Relaxed structures from a DFT study of these cases:
- a Ge dangling bond (backed by three Ge) with P in place of the Ge near the interface of GeO2 on Ge(001)
- a Ge dangling bond (backed by three Ge) near the interface of GeO2 on Ge(001)

They can include metastable forms and reference structures, such as a clean host or a free molecule. Learned potentials proposed many of the starting structures, and made any amorphous part.

A periodic cell (Ge123H5O63P, charge -2), relaxed in r2SCAN:
192
Lattice="11.3532 0 0 0 11.3532 0 0.4811 -0.3806 28.5721" pbc="T T T"
O 4.994 4.791 0.137
H 4.379 9.256 0.101
O 5.737 0.53 0.563
O 3.152 2.789 0.833
O 8.568 8.173 0.788
H 11.118 5.353 0.996
Ge 2.012 7.395 1.242
Ge 7.169 1.321 1.303
Ge 9.759 9.408 1.33
Ge 1.975 1.605 1.48
Ge 4.257 3.995 1.548
Ge 10.158 4.293 1.535
Ge 3.846 9.11 1.515
Ge 7.444 7.072 1.695
Ge 8.589 11.149 2.641
Ge 0.199 8.339 2.669
Ge 3.08 11.137 2.716
Ge 0.171 2.703 2.773
Ge 5.902 2.745 2.849
Ge 2.91 5.605 2.763
Ge 5.73 8.327 2.877
Ge 8.742 5.547 3.039
Ge 10.057 1.208 4.104
Ge 4.48 1.216 4.19
Ge 1.542 4.15 4.218
Ge 1.527 9.839 4.155
Ge 7.185 9.821 4.19
Ge 7.255 4.121 4.335
Ge 4.391 6.862 4.29
Ge 10.214 7.002 4.286
Ge 3.026 2.694 5.55
Ge 8.717 2.651 5.615
Ge 2.967 8.389 5.59
Ge 8.682 8.428 5.581
Ge 0.123 11.221 5.598
Ge 0.205 5.548 5.71
Ge 5.819 5.51 5.728
Ge 5.862 11.224 5.684
Ge 1.571 1.298 6.991
Ge 7.274 6.993 7.033
Ge 4.404 9.785 7.043
Ge 7.295 1.28 7.086
Ge 4.396 4.067 7.091
Ge 10.107 4.102 7.059
Ge 1.615 6.976 7.098
Ge 10.072 9.813 7.06
Ge 8.685 5.565 8.433
Ge 2.984 11.237 8.421
Ge 0.201 2.707 8.465
Ge 5.865 2.697 8.485
Ge 3.034 5.552 8.502
Ge 0.165 8.397 8.465
Ge 5.853 8.386 8.468
Ge 8.701 11.232 8.514
Ge 4.411 1.275 9.867
Ge 10.145 1.298 9.917
Ge 1.599 4.126 9.915
Ge 7.277 4.164 9.869
Ge 4.461 6.963 9.922
Ge 10.098 6.963 9.884
Ge 1.593 9.816 9.871
Ge 7.254 9.811 9.916
Ge 0.213 -0.138 11.325
Ge 5.803 -0.123 11.306
Ge 3.046 2.707 11.323
Ge 8.739 2.793 11.263
Ge 5.873 5.535 11.339
Ge 11.53 5.567 11.303
Ge 3.047 8.438 11.286
Ge 8.688 8.385 11.319
Ge 7.235 1.393 12.588
Ge 1.615 7.006 12.672
Ge 10.132 9.794 12.739
Ge 1.662 1.251 12.754
Ge 4.45 4.122 12.784
Ge 10.135 4.163 12.767
Ge 7.264 6.975 12.759
Ge 4.403 9.832 12.799
Ge 8.627 -0.029 13.934
Ge 0.256 2.693 14.102
Ge 2.997 5.598 14.108
Ge 5.904 2.696 14.186
Ge 8.722 5.614 14.181
Ge 0.26 8.382 14.165
Ge 5.81 8.384 14.178
Ge 3.047 -0.107 14.312
Ge 10.097 1.256 15.385
Ge 7.256 9.922 15.396
Ge 1.682 4.101 15.523
Ge 7.314 4.165 15.58
Ge 4.312 7.017 15.633
Ge 10.197 6.973 15.61
Ge 4.626 1.193 15.736
Ge 1.586 9.797 15.748
Ge 9.171 8.986 16.582
Ge 8.994 2.884 16.809
Ge 10.914 10.787 16.755
Ge 3.438 3.045 16.948
Ge 11.405 5.263 16.917
Ge 5.703 5.469 16.886
P 6.202 -0.091 16.985
Ge 3.034 8.452 17.267
O 10.174 4.067 17.371
O 4.549 4.298 17.593
O 6.507 6.45 18.149
O 8.445 8.867 18.215
O 8.463 2.138 18.339
H 0.641 5.649 18.26
Ge 4.836 9.822 18.28
O 10.822 0.208 18.377
O 2.558 2.513 18.402
O 2.216 7.526 18.634
O 4.052 -0.213 19.18
O 10.76 7.569 19.311
O 5.647 8.826 19.535
O 6.746 3.905 19.553
Ge 6.439 7.271 19.692
Ge 9.261 8.43 19.686
O 1.161 9.825 19.719
Ge 8.244 3.004 19.823
Ge 1.032 8.083 19.807
Ge 11.101 10.844 19.931
Ge 2.629 2.979 20.076
O 9.632 3.994 20.174
O 3.845 4.2 20.348
O 1.137 3.762 20.496
O 8.026 7.475 20.456
O 9.77 9.868 20.559
Ge 5.523 4.459 20.696
Ge 4.006 0.235 20.854
O 5.659 6.195 20.861
O 11.477 0.798 20.987
O 2.88 1.548 21.046
O 8.04 1.938 21.194
Ge 10.956 3.911 21.302
O 5.606 0.732 21.35
O 1.257 7.66 21.49
O 3.53 10.206 21.802
O 10.871 5.487 22.001
Ge 6.556 1.966 22.126
O 5.899 3.593 22.178
O 10.691 2.8 22.62
O 5.7 8.435 22.554
Ge 11.226 1.14 22.68
Ge 0.42 6.754 22.747
Ge 4.404 9.494 23.129
O 10.037 0.04 23.269
O 3.408 2.839 23.623
O 7.702 6.433 23.643
O 10.448 7.569 23.606
O 1.297 0.983 23.682
Ge 6.112 7.18 23.734
O 6.905 1.577 23.774
O 1.709 6.21 23.795
O 4.671 6.136 23.876
H 3.914 3.563 24.011
O 3.207 8.603 24.039
O 4.967 10.828 24.113
Ge 3.175 6.907 24.485
Ge 6.493 0.115 24.635
Ge 2.104 2.231 24.61
Ge 9.227 6.712 24.568
O 7.863 10.383 24.555
Ge 9.45 -0.25 24.9
O 0.968 3.522 24.876
O 9.997 5.196 24.998
O 6.01 8.194 25.17
O 10.355 9.796 25.587
H 9.395 0.999 25.752
Ge 11.167 4.277 25.936
O 2.805 1.528 26.046
O 8.71 7.577 26.011
O 3.058 6.615 26.197
O 6.35 0.649 26.291
O 1.602 10.274 26.389
Ge 7.071 7.968 26.531
O 10.304 2.973 26.742
O 0.475 7.731 26.676
Ge 11.491 9.427 26.837
Ge 2.624 0.14 27.084
O 0.739 5.111 27.157
Ge 1.685 6.609 27.35
O 6.369 6.58 27.307
O 4.148 10.686 27.407
O 6.914 9.441 27.46
Ge 5.886 10.885 27.548
O 8.092 4.336 27.648
Ge 9.32 3.191 28.203
O 10.855 9.812 28.422
O 1.778 0.611 28.533
O 8.547 1.621 28.492
Ge 6.932 5.383 28.474

A periodic cell (Ge123H5O63P, charge -1, net moment 1 μB), relaxed in r2SCAN:
192
Lattice="11.3532 0 0 0 11.3532 0 0.4811 -0.3806 28.5721" pbc="T T T"
O 5.004 4.811 0.127
H 4.377 9.262 0.087
O 5.765 0.551 0.572
O 3.16 2.807 0.827
O 8.573 8.199 0.792
H 11.134 5.388 1.011
Ge 7.192 1.343 1.308
Ge 2.023 7.415 1.262
Ge 9.759 9.44 1.324
Ge 1.976 1.626 1.46
Ge 4.271 4.01 1.533
Ge 10.172 4.324 1.538
Ge 3.859 9.135 1.505
Ge 7.45 7.09 1.683
Ge 0.198 8.365 2.663
Ge 3.069 11.155 2.711
Ge 8.594 11.166 2.65
Ge 0.177 2.722 2.767
Ge 5.91 2.763 2.843
Ge 2.925 5.616 2.755
Ge 5.734 8.336 2.874
Ge 8.744 5.567 3.037
Ge 10.065 1.23 4.1
Ge 4.487 1.231 4.178
Ge 1.549 4.169 4.209
Ge 7.187 9.836 4.188
Ge 1.528 9.855 4.153
Ge 7.26 4.139 4.33
Ge 4.394 6.879 4.287
Ge 10.218 7.02 4.28
Ge 3.025 2.703 5.546
Ge 8.713 2.663 5.614
Ge 2.964 8.399 5.589
Ge 8.68 8.436 5.58
Ge 0.118 11.23 5.597
Ge 5.816 5.519 5.724
Ge 0.204 5.559 5.703
Ge 5.856 11.233 5.679
Ge 1.571 1.307 6.984
Ge 7.273 7.001 7.026
Ge 4.401 9.794 7.038
Ge 7.292 1.287 7.08
Ge 4.397 4.075 7.085
Ge 10.106 4.112 7.051
Ge 1.613 6.983 7.092
Ge 10.071 9.822 7.057
Ge 8.676 5.563 8.428
Ge 2.976 11.239 8.417
Ge 0.192 2.709 8.458
Ge 5.856 2.696 8.482
Ge 3.023 5.548 8.498
Ge 0.154 8.395 8.462
Ge 5.846 8.39 8.462
Ge 8.691 11.233 8.511
Ge 4.401 1.275 9.863
Ge 10.137 1.299 9.908
Ge 1.59 4.123 9.909
Ge 7.27 4.161 9.864
Ge 4.456 6.961 9.912
Ge 10.085 6.961 9.878
Ge 1.584 9.815 9.863
Ge 7.246 9.81 9.911
Ge 0.198 -0.145 11.318
Ge 5.786 -0.132 11.301
Ge 3.03 2.7 11.32
Ge 8.722 2.779 11.261
Ge 5.861 5.529 11.333
Ge 11.511 5.555 11.296
Ge 3.029 8.424 11.278
Ge 8.673 8.377 11.315
Ge 7.218 1.38 12.585
Ge 1.646 1.242 12.746
Ge 1.598 6.994 12.662
Ge 10.118 9.789 12.729
Ge 4.436 4.117 12.775
Ge 10.12 4.15 12.76
Ge 7.25 6.966 12.754
Ge 4.388 9.817 12.789
Ge 8.607 -0.047 13.932
Ge 11.586 2.674 14.098
Ge 2.976 5.583 14.103
Ge 5.882 2.684 14.181
Ge 8.702 5.595 14.175
Ge 0.241 8.367 14.155
Ge 5.788 8.366 14.175
Ge 3.021 -0.13 14.302
Ge 10.076 1.238 15.383
Ge 7.237 9.903 15.393
Ge 1.662 4.083 15.514
Ge 7.294 4.147 15.576
Ge 4.291 7 15.63
Ge 10.182 6.957 15.596
Ge 4.604 1.173 15.72
Ge 1.568 9.775 15.743
Ge 9.15 8.961 16.582
Ge 10.895 10.763 16.743
Ge 8.972 2.864 16.808
Ge 3.404 3.01 16.943
Ge 11.385 5.247 16.911
Ge 5.679 5.447 16.879
P 6.176 -0.106 16.978
Ge 3.018 8.436 17.268
O 10.147 4.059 17.352
O 4.532 4.256 17.561
O 6.47 6.441 18.136
H 0.623 5.639 18.25
O 8.437 8.84 18.214
O 8.457 2.131 18.343
Ge 4.816 9.809 18.285
O 10.803 0.168 18.366
O 2.528 2.493 18.398
O 2.199 7.506 18.625
O 4.043 -0.22 19.179
O 10.752 7.544 19.32
O 5.638 8.815 19.528
O 6.757 3.916 19.552
Ge 6.421 7.254 19.688
Ge 9.251 8.405 19.69
O 1.151 9.803 19.72
Ge 8.253 3.011 19.825
Ge 1.024 8.061 19.813
Ge 11.089 10.82 19.928
Ge 2.623 2.964 20.073
O 9.646 3.997 20.169
O 3.854 4.173 20.319
O 8.011 7.448 20.448
O 1.143 3.766 20.498
O 9.758 9.846 20.557
Ge 5.523 4.448 20.694
Ge 4.01 0.232 20.855
O 5.635 6.186 20.855
O 11.465 0.784 20.973
O 2.87 1.534 21.042
O 8.05 1.943 21.193
O 5.611 0.739 21.333
Ge 10.962 3.909 21.308
O 1.271 7.632 21.491
O 3.549 10.199 21.802
O 10.883 5.471 22.037
Ge 6.566 1.963 22.123
O 5.9 3.587 22.178
O 10.695 2.789 22.616
O 5.715 8.423 22.562
Ge 11.221 1.127 22.668
Ge 0.433 6.749 22.764
Ge 4.427 9.496 23.131
O 10.033 0.028 23.26
O 3.405 2.826 23.601
O 10.46 7.572 23.614
O 1.285 0.974 23.682
O 7.716 6.431 23.679
O 6.934 1.568 23.765
O 1.716 6.233 23.84
Ge 6.127 7.184 23.759
O 4.681 6.147 23.919
H 3.91 3.554 23.984
O 3.224 8.621 24.048
O 4.997 10.832 24.108
Ge 3.188 6.933 24.511
Ge 6.521 0.115 24.638
Ge 2.105 2.224 24.595
Ge 9.246 6.725 24.591
O 7.889 10.378 24.591
Ge 9.482 -0.256 24.903
O 0.99 3.531 24.882
O 10.034 5.227 25.051
O 6.027 8.221 25.179
O 10.419 9.798 25.57
H 9.444 0.991 25.759
O 2.811 1.509 26.024
Ge 11.214 4.295 25.959
O 8.733 7.61 26.025
O 3.076 6.687 26.236
O 6.37 0.666 26.29
O 1.657 10.216 26.439
Ge 7.091 7.995 26.536
O 10.349 2.995 26.769
O 0.452 7.725 26.798
Ge 11.504 9.437 26.865
Ge 2.642 0.139 27.082
O 0.818 5.106 27.181
O 6.389 6.596 27.299
Ge 1.715 6.625 27.385
O 4.173 10.718 27.443
O 6.923 9.454 27.486
Ge 5.912 10.91 27.553
O 8.11 4.347 27.652
Ge 9.343 3.21 28.209
O 10.824 9.87 28.422
O 1.78 0.633 28.518
O 8.579 1.638 28.504
Ge 6.945 5.398 28.461

A periodic cell (Ge123H5O63P), relaxed in r2SCAN:
192
Lattice="11.3532 0 0 0 11.3532 0 0.4811 -0.3806 28.5721" pbc="T T T"
O 5.012 4.82 0.115
H 4.367 9.267 0.071
O 5.786 0.565 0.577
O 3.165 2.815 0.827
O 8.577 8.218 0.794
H 11.15 5.412 1.024
Ge 7.211 1.358 1.309
Ge 2.033 7.43 1.282
Ge 9.76 9.462 1.318
Ge 1.972 1.637 1.442
Ge 4.283 4.018 1.519
Ge 10.185 4.345 1.536
Ge 3.868 9.156 1.493
Ge 7.452 7.1 1.665
Ge 2.941 5.623 2.749
Ge 0.195 8.383 2.66
Ge 3.054 11.165 2.71
Ge 8.598 11.177 2.654
Ge 0.181 2.733 2.762
Ge 5.917 2.773 2.836
Ge 5.735 8.339 2.869
Ge 8.743 5.58 3.031
Ge 10.069 1.246 4.095
Ge 4.49 1.239 4.166
Ge 1.552 4.182 4.2
Ge 7.185 9.845 4.182
Ge 1.524 9.863 4.155
Ge 7.262 4.151 4.323
Ge 4.394 6.89 4.285
Ge 10.218 7.03 4.274
Ge 3.021 2.707 5.542
Ge 8.707 2.67 5.612
Ge 2.959 8.404 5.59
Ge 8.677 8.44 5.579
Ge 0.111 11.236 5.597
Ge 5.812 5.525 5.72
Ge 0.2 5.564 5.696
Ge 5.849 11.237 5.674
Ge 1.568 1.312 6.978
Ge 10.102 4.117 7.045
Ge 7.27 7.006 7.021
Ge 4.396 9.799 7.035
Ge 7.285 1.29 7.073
Ge 4.397 4.08 7.077
Ge 1.606 6.985 7.086
Ge 10.066 9.827 7.055
Ge 8.665 5.56 8.424
Ge 2.968 11.238 8.415
Ge 0.181 2.708 8.454
Ge 5.846 2.692 8.48
Ge 3.01 5.541 8.494
Ge 5.838 8.392 8.458
Ge 11.494 8.39 8.46
Ge 8.677 11.231 8.508
Ge 4.39 1.274 9.861
Ge 10.127 1.296 9.9
Ge 1.578 4.118 9.906
Ge 7.261 4.157 9.86
Ge 4.448 6.957 9.901
Ge 10.07 6.958 9.874
Ge 1.574 9.812 9.855
Ge 7.236 9.807 9.909
Ge 11.536 -0.152 11.311
Ge 5.769 -0.141 11.297
Ge 3.015 2.694 11.318
Ge 8.703 2.765 11.26
Ge 5.848 5.524 11.328
Ge 11.491 5.543 11.29
Ge 3.01 8.409 11.27
Ge 8.658 8.37 11.313
Ge 7.201 1.368 12.584
Ge 1.629 1.234 12.739
Ge 1.581 6.981 12.653
Ge 10.104 9.783 12.721
Ge 4.421 4.112 12.768
Ge 10.104 4.139 12.754
Ge 7.236 6.957 12.751
Ge 4.373 9.803 12.779
Ge 8.589 -0.061 13.931
Ge 11.565 2.659 14.095
Ge 2.958 5.571 14.101
Ge 11.577 8.357 14.147
Ge 5.862 2.674 14.178
Ge 8.682 5.579 14.171
Ge 5.767 8.351 14.173
Ge 2.999 -0.149 14.295
Ge 10.056 1.225 15.383
Ge 7.219 9.887 15.39
Ge 1.644 4.068 15.507
Ge 7.276 4.133 15.574
Ge 10.168 6.945 15.584
Ge 4.272 6.987 15.63
Ge 4.583 1.157 15.708
Ge 1.552 9.757 15.74
Ge 9.132 8.943 16.583
Ge 10.878 10.745 16.735
Ge 8.952 2.85 16.808
Ge 3.376 2.982 16.939
Ge 11.367 5.236 16.907
Ge 5.659 5.43 16.876
P 6.156 -0.117 16.972
O 10.119 4.059 17.335
Ge 3.004 8.426 17.27
O 4.518 4.221 17.534
O 6.437 6.437 18.128
H 0.606 5.631 18.242
O 8.43 8.82 18.213
O 8.454 2.127 18.349
Ge 4.802 9.8 18.291
O 10.79 0.14 18.357
O 2.503 2.479 18.395
O 2.183 7.494 18.616
O 4.039 -0.223 19.179
O 10.745 7.528 19.328
O 5.631 8.807 19.524
O 6.771 3.929 19.553
Ge 6.407 7.242 19.686
Ge 9.243 8.389 19.694
O 1.144 9.789 19.721
Ge 8.263 3.019 19.829
Ge 1.018 8.047 19.818
Ge 11.081 10.805 19.927
Ge 2.62 2.954 20.072
O 9.663 3.999 20.166
O 3.867 4.15 20.29
O 7.999 7.431 20.442
O 1.152 3.772 20.504
O 9.748 9.834 20.555
Ge 5.526 4.44 20.693
Ge 4.017 0.232 20.857
O 5.618 6.18 20.853
O 11.459 0.777 20.96
O 2.865 1.524 21.04
O 8.06 1.95 21.194
O 5.619 0.747 21.322
Ge 10.971 3.909 21.315
O 1.283 7.612 21.491
O 3.567 10.196 21.803
Ge 6.575 1.963 22.122
O 10.895 5.461 22.068
O 5.902 3.585 22.179
O 10.704 2.782 22.617
O 5.728 8.414 22.567
Ge 11.227 1.12 22.659
Ge 0.445 6.747 22.779
Ge 4.448 9.499 23.133
O 10.047 0.013 23.253
O 3.414 2.822 23.586
O 10.472 7.577 23.621
O 1.287 0.977 23.683
O 7.729 6.431 23.708
O 6.957 1.565 23.761
Ge 6.141 7.188 23.777
O 1.722 6.256 23.877
H 3.92 3.551 23.965
O 4.692 6.157 23.955
O 3.241 8.638 24.059
O 5.023 10.836 24.105
Ge 3.202 6.955 24.533
Ge 6.547 0.116 24.637
Ge 2.116 2.226 24.585
Ge 9.264 6.736 24.609
O 7.914 10.377 24.614
Ge 9.512 -0.26 24.903
O 1.021 3.547 24.893
O 10.07 5.255 25.095
O 6.046 8.245 25.184
O 10.46 9.797 25.569
H 9.489 0.99 25.756
O 2.826 1.501 26.009
Ge 11.258 4.315 25.978
O 8.753 7.63 26.041
O 6.391 0.674 26.29
O 3.095 6.745 26.269
Ge 7.108 8.013 26.539
O 1.693 10.187 26.469
O 10.394 3.014 26.79
O 11.801 7.731 26.9
Ge 11.518 9.45 26.887
Ge 2.659 0.142 27.076
O 0.878 5.114 27.206
O 6.401 6.605 27.288
Ge 1.744 6.645 27.413
O 6.925 9.457 27.511
O 4.192 10.745 27.473
Ge 5.932 10.926 27.555
O 8.126 4.35 27.652
Ge 9.364 3.222 28.21
Ge 6.954 5.405 28.444
O 10.812 9.913 28.427
O 1.781 0.65 28.502
O 8.608 1.648 28.513

A periodic cell (Ge123H5O63P), relaxed in HSE06:
192
Lattice="11.3532 0 0 0 11.3532 0 0.4811 -0.3806 28.5721" pbc="T T T"
O 5.001 4.847 0.149
H 4.336 9.3 0.085
O 5.797 0.554 0.565
O 8.575 8.235 0.824
O 3.155 2.826 0.861
H 11.16 5.421 1.035
Ge 7.198 1.351 1.318
Ge 2.024 7.43 1.293
Ge 9.759 9.473 1.339
Ge 1.964 1.646 1.456
Ge 4.273 4.027 1.535
Ge 10.185 4.358 1.543
Ge 3.853 9.165 1.512
Ge 7.448 7.111 1.669
Ge 0.188 8.384 2.672
Ge 3.039 11.172 2.727
Ge 8.589 11.182 2.67
Ge 0.171 2.739 2.769
Ge 5.906 2.771 2.84
Ge 2.931 5.63 2.762
Ge 5.727 8.344 2.876
Ge 8.735 5.587 3.036
Ge 10.06 1.252 4.102
Ge 4.48 1.243 4.175
Ge 1.542 4.187 4.207
Ge 7.175 9.849 4.191
Ge 1.512 9.865 4.164
Ge 7.253 4.153 4.324
Ge 4.386 6.897 4.292
Ge 10.21 7.034 4.281
Ge 3.012 2.713 5.545
Ge 8.7 2.676 5.614
Ge 2.951 8.41 5.594
Ge 8.668 8.445 5.581
Ge 0.1 11.241 5.602
Ge 5.804 5.528 5.72
Ge 0.191 5.569 5.701
Ge 5.84 11.242 5.68
Ge 1.56 1.317 6.977
Ge 10.093 4.122 7.047
Ge 7.262 7.009 7.019
Ge 4.387 9.804 7.038
Ge 7.278 1.296 7.074
Ge 4.388 4.085 7.077
Ge 1.599 6.991 7.088
Ge 10.055 9.832 7.057
Ge 2.958 -0.109 8.414
Ge 8.657 5.566 8.423
Ge 0.173 2.712 8.451
Ge 5.838 2.697 8.478
Ge 3.002 5.545 8.491
Ge 5.831 8.395 8.454
Ge 11.484 8.395 8.458
Ge 8.668 11.237 8.508
Ge 4.381 1.279 9.857
Ge 10.119 1.301 9.896
Ge 1.571 4.122 9.901
Ge 7.252 4.163 9.855
Ge 4.441 6.962 9.895
Ge 10.062 6.964 9.871
Ge 1.564 9.818 9.851
Ge 7.228 9.811 9.904
Ge 5.761 -0.138 11.29
Ge 11.526 -0.147 11.306
Ge 3.006 2.698 11.313
Ge 8.696 2.771 11.251
Ge 5.838 5.528 11.321
Ge 11.484 5.548 11.282
Ge 3.003 8.414 11.26
Ge 8.651 8.377 11.308
Ge 7.195 1.372 12.57
Ge 1.576 6.985 12.64
Ge 1.621 1.236 12.73
Ge 10.098 4.143 12.743
Ge 7.226 6.962 12.74
Ge 10.096 9.789 12.718
Ge 4.413 4.117 12.761
Ge 4.364 9.807 12.768
Ge 8.579 -0.053 13.925
Ge 11.558 2.664 14.083
Ge 2.949 5.578 14.091
Ge 11.573 8.361 14.13
Ge 5.854 2.672 14.161
Ge 8.673 5.582 14.152
Ge 5.759 8.355 14.159
Ge 2.988 -0.149 14.281
Ge 10.047 1.237 15.374
Ge 7.205 9.896 15.378
Ge 1.634 4.074 15.495
Ge 7.267 4.135 15.551
Ge 4.264 6.996 15.616
Ge 10.159 6.953 15.556
Ge 4.571 1.159 15.685
Ge 1.542 9.758 15.723
Ge 9.128 8.952 16.553
Ge 10.873 10.752 16.715
Ge 8.941 2.862 16.797
Ge 5.652 5.43 16.849
Ge 3.37 2.981 16.914
Ge 11.352 5.246 16.883
P 6.132 -0.113 16.953
O 10.098 4.081 17.303
Ge 2.995 8.429 17.255
O 4.518 4.214 17.487
O 6.44 6.415 18.103
H 0.599 5.649 18.212
O 8.447 8.806 18.184
O 10.806 0.12 18.345
O 8.447 2.144 18.335
Ge 4.79 9.804 18.274
O 2.523 2.467 18.376
O 2.173 7.491 18.587
O 4.053 -0.236 19.192
O 10.742 7.516 19.319
O 5.636 8.789 19.465
O 6.776 3.933 19.554
Ge 6.409 7.233 19.649
Ge 9.244 8.38 19.667
O 1.137 9.759 19.703
Ge 8.26 3.022 19.82
Ge 1.013 8.025 19.798
Ge 11.091 10.787 19.911
Ge 2.628 2.95 20.046
O 9.666 3.982 20.164
O 3.872 4.143 20.256
O 7.993 7.429 20.403
O 1.148 3.743 20.468
O 9.75 9.822 20.518
Ge 5.521 4.445 20.673
O 5.611 6.181 20.811
Ge 4.03 0.232 20.86
O 11.501 0.728 20.962
O 2.897 1.537 21.024
O 8.046 1.959 21.181
O 5.62 0.754 21.333
Ge 10.982 3.888 21.297
O 1.262 7.589 21.468
O 3.584 10.209 21.819
Ge 6.572 1.977 22.115
O 10.927 5.422 22.075
O 5.894 3.591 22.153
Ge 11.272 1.098 22.648
O 10.721 2.745 22.578
O 5.715 8.402 22.571
Ge 0.443 6.734 22.766
Ge 4.457 9.501 23.143
O 10.122 -0.021 23.267
O 3.42 2.878 23.631
O 10.461 7.542 23.607
O 1.331 1.007 23.668
O 7.716 6.42 23.7
O 6.942 1.59 23.756
Ge 6.132 7.177 23.77
O 1.726 6.277 23.862
H 3.923 3.6 24.019
O 4.682 6.159 23.961
O 3.259 8.639 24.071
O 5.054 10.827 24.105
Ge 3.198 6.96 24.535
Ge 6.559 0.14 24.633
Ge 2.122 2.252 24.6
Ge 9.249 6.718 24.596
O 7.931 10.419 24.593
Ge 9.534 -0.255 24.898
O 0.994 3.537 24.913
O 10.051 5.251 25.111
O 6.05 8.228 25.172
O 10.427 9.803 25.628
H 9.522 1.016 25.722
O 2.815 1.527 26.026
Ge 11.24 4.316 25.99
O 8.732 7.617 26.016
O 6.399 0.67 26.288
O 3.075 6.738 26.265
Ge 7.1 8.006 26.529
O 1.667 10.239 26.466
O 10.377 3.027 26.811
O 0.475 7.765 26.942
Ge 11.521 9.473 26.915
Ge 2.659 0.164 27.081
O 0.854 5.134 27.202
O 6.407 6.605 27.291
Ge 1.742 6.645 27.421
O 6.897 9.45 27.486
O 4.191 10.763 27.456
Ge 5.928 10.927 27.546
O 8.104 4.334 27.691
Ge 9.355 3.223 28.229
O 1.797 0.657 28.515
Ge 6.944 5.412 28.451
O 10.837 9.92 28.463
O 8.621 1.652 28.556
